Compound & Case & Functional & Remark & Result \\
\hline
gaseous HfCp2Me2 & name: bis(cyclopentadienyl)dimethylhafnium & B2GP-PLYP-D3(BJ)//ωB97X-D3(BJ) & not checked against measurements; more diffuse functions might bind the anion more; the ion is at best metastable & EA_ad -0.13 eV; E(neutral) − E(anion) at the anion's equilibrium geometry 0.13 eV \\
gaseous CH3CH2CH2CH2CH2CHNH2 & - & ωB97M-V//ωB97X-D3(BJ) & not checked against measurements; the ion is at best metastable & EA_ad -0.29 eV \\
gaseous TiCl2(OSiH3) & name: dichloro(siloxo)titanium & ωB97M-V//ωB97X-D3(BJ) & not checked against measurements & EA_ad 1.75 eV \\
gaseous TeO2Cl2 & name: dichlorodioxotellurium & B2GP-PLYP-D3(BJ)//ωB97X-D3(BJ) & - & EA_ad 3.35 eV \\
gaseous TeHCl & name: chlorohydridotellurium & CCSD(T)//ωB97X-D3(BJ) & - & EA_ad 1.64 eV \\
gaseous RuF5 & name: ruthenium pentafluoride & ωB97M-V//ωB97X-D3(BJ) & not checked against measurements; a ground state's spin is unsure & EA_ad 4.80 eV; E(neutral) − E(anion) at the anion's equilibrium geometry 5.52 eV \\
gaseous Al(CH2Ph)Cl2 & name: (benzyl)dichloroaluminium & B2GP-PLYP-D3(BJ)//ωB97X-D3(BJ) & not checked against measurements & EA_ad 1.03 eV; E(neutral) − E(anion) at the anion's equilibrium geometry 2.17 eV \\
gaseous GaMe2(NEt2) & name: (diethylamido)dimethylgallium & r2SCAN-D4//ωB97X-D3(BJ) & not checked against measurements; the ion is at best metastable & EA_ad -0.08 eV; E(neutral) − E(anion) at the anion's equilibrium geometry 0.65 eV \\